Simulation summary

Task: estimate the SevenNet-l3i5 (machine-learned potential) result for Ca2F2Se [P-3m1, #164].
Answer: lowest q = 0 optical phonon frequency ν_opt (minus sign if imaginary) 132.2 cm^-1

Task: estimate the DFT-r2SCAN result for Ba3Ta2CrO9 [P-3m1] (-2% uniaxial strain along [0001]).
Answer: lattice constant a 5.754 Å, unit-cell parameter c 6.881 Å, density ρ 8.163 g/cm³, mean nearest-neighbour (NN) spacing 2.164 Å, shortest bond length from Cr to its first coordination sphere 2.026 Å and longest Cr bond length in the first coordination shell 2.026 Å

Task: estimate the DFT (LDA) result for Ca2H2O3 [P-3m1, #164] (uniaxial [11-20] strain of +1.6%, laterally clamped).
Answer: average electron effective mass 0.50 mₑ

Task: estimate the DFT-PBEsol result for Ag3AlF8 [C222, #21] (+2% strain applied along the [100] axis).
Answer: N(E) within ~0.4 eV of EF 0.509 states/eV per atom, energy relative to the unstrained structure 0.254 meV per atom and uniaxial tensile stress (negative in compression) 0.534 GPa